Crystal & Symmetry & System & Theory & Remark & Result \\
\hline
(101) surface of α-cristobalite SiO$_2$ with a single-silanol density of 4.9 nm⁻² & - & C atom (in C4H13HfN2O; bonded to 3 H and N; C-N 1.45 Å) of the adsorbed product of the step O-Hf(C5H5)(NMe2)2* + H2O → O-Hf(NMe2)2(OH)* + CpH (earlier: HfCp(NMe2)3 binds at O-H and loses NMe2 as HNMe2), coverage 0.61 per nm² & PBEsol ΔSCF on r2SCAN+rVV10 geometries & not checked against measurements; the product may have lower forms & XPS C 1s chemical shift referenced to C bonded to 3 H and one N in gaseous tris(dimethylamido)cyclopentadienylhafnium 0.77 eV \\
MeOH adsorbed on Si(100)-(2×1), with one Cl on each dimer atom & - & coverage 0.85 per nm², intact & rev-vdW-DF2//r2SCAN+rVV10 & not checked against measurements & ΔE$_{ads}$ (negative means binding) -0.18 eV \\
bare monoclinic-phase HfO$_2$ (001) substrate & - & O atom (bonded to C, and to Hf of the surface; accepting an H bond from O) of intact adsorbed acetylacetone (enol), coverage 0.95 per nm² & r2SCAN ΔSCF on r2SCAN+rVV10 geometries & its lab check passed, but had no case like this; the surface is metastable, as it has a lower form; at best metastable, as a reacted form is lower; a bond of the surface opens & O 1s XPS peak position on a binding-energy scale zeroed at the adsorbate-free surface's vacuum level and calibrated with one measured line 537.41 eV; E$_B$(O 1s) − E$_B$(substrate O 1s) 1.36 eV; ΔBE_initial(O 1s) vs. substrate peak 0.67 eV; O 1s XPS shift due to final-state effects, measured from the substrate's own peak 0.69 eV \\
a-Si$_3$N$_4$ with an areal density of 4.3 per nm² for NH$_2$ and 4.3 per nm² for NH & - & bis(ethylcyclopentadienyl)ruthenium adsorbed on a full inhibitor layer of butyltrihydroxysilane (bound by Si(nBu)(OH)3 + NH2* → SiC4H11O3* + NH3; 3.4 per nm²), 1.16 nm² cell & optB88-vdW//r2SCAN+rVV10 & not checked against measurements; one patch of a glass that a learned potential made; the slab has a lower form & E$_{ads}$ of the molecule (negative = bound) -1.24 eV \\
amorphous InGaZnO_x (In/Ga/Zn molar ratio 10/1/1) & - & O atom (bonded to 3 In and 1 Zn; 2.84 Å from the defect) at interstitial H (charge -1; as a hydroxyl; nearest metals In at 2.6 Å, Ga at 2.7 Å, In at 2.7 Å, In at 3.1 Å and Zn at 3.2 Å) & HSE06 on r2SCAN geometries & such values missed their lab check; a learned potential made the glass; metals trap two of the electrons, and in HSE06 such forms are almost never as stable as charge +1; includes a lasting rearrangement of the glass & C_Q (e²qQ/h) of ¹⁷O -2.16 MHz \\
the gas-phase dissociative ionization e⁻ + SiO(OH) → SiO + OH⁺ + 2 e⁻ & - & - & CCSD(T)//ωB97X-D3(BJ) & not checked against measurements & thermochemical onset at 0 K 15.48 eV \\
wurtzite zinc monoxide & P6$_3$mc, no. 186 & vacancy–nitrogen complex (VO–NO), charge +2, spin 1/2, about Cs symmetry, nucleus: Zn with 3 O at 1.95 to 1.97 Å and 1 N at 2.06 Å, 2.06 Å from the atom with the most spin, mean of 2 alike & HSE06 & - & eQV_zz/h (⁶⁷Zn) 17.4 MHz; η 0.56; ∫(ρ↑ − ρ↓) dV over the atom's Voronoi cell 0.049 electrons; s-projected spin magnetization within the atom's PAW sphere -0.001 electrons; spin-up minus spin-down p occupation in the atom's PAW sphere 0.020 electrons; d contribution to the site's PAW-sphere spin magnetisation 0.030 electrons \\
Ba-doped antipolar orthorhombic Pbca HfO$_2$ with 3.12% Ba on the cation sites and 1.56% charge-compensating O vacancies on the O sites & - & clamped to the polar phase's (111) plane at 0% biaxial strain, in its own lowest orientation, one quasi-random Hf31BaO63 cell & LDA & not checked against measurements & energy above the polar Pca2_1 film -17.1 meV per formula unit \\
ZnO (P63mc) with Hf on 1.39% of the Zn sites (5.9×10²⁰ cm⁻³) & - & periodic array of neutral dopants, at the undoped r2SCAN lattice, no spin-orbit coupling & r²SCAN & not checked against measurements & doping-induced shift of the lowest sublevel of the split valence band edge -0.298 eV; VBM spectral weight (lowest split component) 17 %; valence band edge shift due to doping (second split component from the bottom) 0.055 eV; spectral weight of the second-lowest VBM-derived level 75 % \\
reaction Ir(EtCp)(cod)* → Ir(EtCp)* + cod* on Ir(211) & - & cod: 1,5-cyclooctadiene & r2SCAN+rVV10//rev-vdW-DF2 & this method puts whole depositions too far uphill & ΔE$_r$ (each adsorbed species calculated separately) -1.68 eV \\
Cl-covered Si(110) & - & neutral C atom on Si's site, 1.25 nm² cell & HSE06-D3(BJ)//r2SCAN+rVV10 & r2SCAN+rVV10 missed its lab check; includes the strain of a crowded layer & segregation energy from the 6th layer to the outermost layer, negative when segregation is favoured -0.21 eV; total-energy difference E$_{2nd}$ layer − E$_{6th}$ layer -0.78 eV; ΔE$_{seg}$(L6→L3), negative for favourable segregation -0.23 eV; E$_{seg}$, 6th → 4th layer (negative if favorable) -0.09 eV \\
cobalt monosilicide & P2$_1$3, no. 198 & vacant silicon site (VSi) & PBEsol + defect scattering theory & not checked against measurements; only the initial slope, as a whole at.% may add far less; may not be converged with the cell's size; it's magnetic in only some functionals & specific residual resistivity (dilute limit) 2070 μΩ cm per at.% \\
Cu(100)-supported Pt3 cluster & - & unreacted with the surface & RPBE & the same calculation in r2SCAN+rVV10 missed its lab check & energy of the heaped or upright form less the flat-lying form 1.73 eV \\
half-monolayer (2×1) phase of O in triply coordinated sites on Mo(110) & - & C atom (in C9H17HfN2; bonded to H, 2 C and Hf; one of 5 alike) of reacted HfCp(NMe2)3 (split into C9H17HfN2 (on Mo and O) and C2H6N (on Mo)), coverage 0.89 per nm² & r2SCAN+rVV10 & other products may be lower & bonded C–H distance 1.08 angstrom; min. C-C bond distance 1.41 angstrom; upper end of the C–C bond-length range 1.42 angstrom; bonded C–Hf distance 2.57 angstrom; vertical position with respect to the top non-H surface atom prior to adsorption 2.8 angstrom \\
bare C54-TiSi2(001) & - & Al atom (in C2H6AlCl; bonded to 2 C and Cl, and to 2 Si and 2 Ti of the surface) of reacted AlMe2Cl (inserted into a surface bond), coverage 0.64 per nm² & RPBE ΔSCF on r2SCAN+rVV10 geometries & its lab check passed, but had no case like this; the thin slab distorts; the surface is metastable, as it has a lower form; its calibration, in a metal, may not carry over; other products may be lower & Al 2p3/2 core-electron binding energy (CEBE) from E$_F$ on a scale anchored to one measured line 73.67 eV \\
the reaction Ti(NH3)Br4* → Ti(NH3)Br3* + Br* on N/Ti-terminated TiN(100) & - & - & harmonic transition-state theory on optB88-vdW//rev-vdW-DF2 & the same calculation in rev-vdW-DF2 missed its lab check on barriers; a lower minimum than the products' lies just after the saddle & 300 °C reverse rate constant per site at unit coverages, log10(k/s⁻¹) 10.2 \\
IGZO & R3m, no. 160 & iridium on the indium site (IrIn) & r²SCAN & - & distance between Ir and its nearest neighbor O in the +3 charge state 1.97 angstrom; Δr(Ir) from the lattice site, q = +3 0.04 angstrom; distance between Ir and its nearest neighbor O in the +2 charge state 1.99 angstrom; Δr(Ir) from the lattice site, q = +2 0.00 angstrom; distance between Ir and its nearest neighbor O in the +1 charge state 2.03 angstrom; Δr(Ir) from the lattice site, q = +1 0.01 angstrom \\
SiI$_3$(a) → SiI$_2$(a) + I(a) on the Si-terminated (112) face of the tetragonal polymorph of MoSi$_2$ & - & - & harmonic transition-state theory on RPBE//rev-vdW-DF2 & a pose with a barely broken bond is lower & 300 °C reverse rate constant per site at unit coverages, log10(k/s⁻¹) 6.0 \\
the reaction C2H2* → CHC* + H* on Al-terminated Al3Ti(110) & - & - & optB88-vdW//rev-vdW-DF2 & not checked against measurements & ΔE$_r$ (each adsorbed species calculated separately) 0.54 eV \\
ordered Hf$_{0.5}$Zr$_{0.5}$O$_2$ & Pc, no. 7 & vacancy–carbon complex (VO–CO), polar orthorhombic phase, Hf and Zr in alternate (001) planes, charge -1, spin 1/2, on the O site with 1 Hf and 2 Zr at a mean 2.11 Å and the O site with 2 Hf and 2 Zr at a mean 2.19 Å, about C1 symmetry, nucleus: Hf with 6 O at 2.09 to 2.29 Å and 1 C at 2.15 Å, 6.14 Å from the atom with the most spin & HSE06 & this charge is never the stable one; the isotropic part lacks core polarization & A$_{iso}$(¹⁷⁷Hf) 40.7 MHz; axial hyperfine constant b of hafnium-177 with A∥ = a + 2b 1.44 MHz \\
H_i defect in amorphous In-Ga-Zn oxide, cation ratio In:Ga:Zn = 3:1:2 & - & 168-atom sample no. 2 & HSE06 (relaxed in HSE06) & a learned potential made the glass; the activation energy is too high, to judge by measurements; the highest saddle's energy is only estimated & minimax barrier for long-range diffusion starting at the lowest-energy site, charge state +1 1.50 eV \\
isolated neutral Cu–Cd atom pair & - & lowest electronic state found, spin-unrestricted & scalar-relativistic r2SCAN & - & ⟨S**2⟩ at r = 2.2 Å 0.77; ⟨S**2⟩ at r = 2.4 Å 0.77 \\
monoclinic (P21/c) HfO2 with Al on 6.25% of the cation sites and Nb on 6.25% of the cation sites & - & clamped to the polar phase's (001) plane at 0% biaxial strain, in its own lowest orientation, one quasi-random Hf28Al2Nb2O64 cell & r2SCAN+rVV10 & not checked against measurements & mean static k value at fixed strain 18.7; clamped static out-of-plane κ for the long axis along the film normal and the 2-fold axis in the film plane 15.5; mean high-frequency relative permittivity 4.67; lowest principal static κ at fixed strain 15.3; intermediate principal component of the static permittivity tensor (clamped) 20.3; ε$_{max}$^S (static, largest principal value) 20.5 \\
one Al atom on free-standing monolayer 1H-WS2 with two S vacancies, one in each face and as close as they can be & - & at the transition state for passing through & r2SCAN+rVV10 & - & distance from the sheet's mid-plane 0.00 angstrom; Bader charge of Al 1.65 e; Hirshfeld spin population of Al, N↑ − N↓ 0.09 μ_B; spin moment of the whole cell (N↑ − N↓) 1 μ_B; nearest-neighbor Al–W distance 2.40 angstrom; distortion energy of the sheet 5.50 eV \\
interstitial H in the subsurface of Al/Rh-terminated RhAl(110) & - & the most weakly bound atom of an adsorbed layer of 10.6 H atoms/nm² (8 per cell), with the others left on the surface, most stable site up to 2.15 Å deep & RPBE on rescaled rev-vdW-DF2 geometries & the same calculation in rev-vdW-DF2 missed its lab check on pure metals & ΔE relative to on-surface H 1.09 eV \\
barium germanide (BaGe$_3$) & P6$_3$/mmc, no. 194 & r2SCAN structure & HSE06 + Boltzmann transport with a constant mean free path & the same calculation in r2SCAN missed its lab check; so anisotropic that a polycrystal's value can lie far from the mean & low-field Hall coefficient R$_0$ for H ∥ a at T = 295 K -2.09 ×10⁻¹⁰ m³/C; normal Hall coefficient at 295 K in a weak magnetic field parallel to c (negative for n-type conduction) -26.7 ×10⁻¹⁰ m³/C; ordinary Hall coefficient R$_0$ in the weak-field limit at 295 K, averaged over directions (negative for electron-like carriers) -10.3 ×10⁻¹⁰ m³/C \\
an isolated pair of neutral Co and Ru atoms & - & lowest electronic state found, spin-unrestricted & scalar-relativistic LDA & unlike r2SCAN's & net number of unpaired spins at a separation of 0.6 Å 1; net number of unpaired spins at a separation of 0.9 Å 1; net number of unpaired spins at a separation of 1.5 Å 1 \\
pseudomorphic Nb film on the bare TaC(100) surface & - & - & PBEsol & the same calculation in r2SCAN+rVV10 missed its lab check on wetting & energy per atom to add ML 1, referenced to strain-free bulk metal (negative if wetting) 0.52 eV; difference in surface energy between the 1 ML-covered and clean substrate, film atoms referenced to the bulk metal 0.83 J m-2 \\
CoCp(CO)2 adsorbed on hydroxylated rutile SnO2(110), with 4.7 terminal OH and 4.7 bridging OH per nm² & - & coverage 0.78 per nm², intact & r2SCAN+rVV10 & not checked against measurements; the gap nearly closes, so it's sensitive to the cell and method; depends on the slab's thickness & ΔE$_{ads}$ (negative means binding) -0.64 eV \\
gaseous MoCl2(OEt)⁺ & - & triplet, cation of: dichloro(ethoxo)molybdenum & ωB97X-D3(BJ) & - & net Hirshfeld charge on the Mo atom 0.89 e; Hirshfeld charge on each Cl atom -0.04 e; Hirshfeld charge on the ethoxy ligand 0.19 e; Hirshfeld ρ$_s$(Mo) 1.81; spin population (Hirshfeld) of each chlorine atom 0.11; ethoxy group spin population (Hirshfeld) -0.03 \\
CaNiGeH & P4/nmm, no. 129 & r2SCAN structure & LAK & - & ballistic conductance per unit area across the (001) plane 0.0668 ×10¹⁵ S/m²; ballistic conductance per unit area across the (100) plane 0.612 ×10¹⁵ S/m²; ballistic conductance per unit area across the (110) plane 0.590 ×10¹⁵ S/m²; ballistic conductance per unit area across the (101) plane 0.556 ×10¹⁵ S/m²; ballistic conductance per unit area across the (111) plane 0.562 ×10¹⁵ S/m² \\
hydrogenated amorphous carbon (a-C:H) with 36% H (modelled as C96H54) & - & one HF molecule, at one cell's bottleneck, in a ring of 27 C atoms, centred 1.53 Å from the nearest atom of the undisturbed glass, closest contact H to H 1.69 Å & r2SCAN+rVV10 & the glass is a bond-switching model & distance covered in the barrier-crossing hop 3.9 angstrom; maximum net displacement of a glass atom in the jump over the barrier 0.5 angstrom; single-hop migration barrier from the shallower site (coarser settings) 0.48 eV; activation energy for that single hop out of the deeper well (coarser computational settings) 0.87 eV \\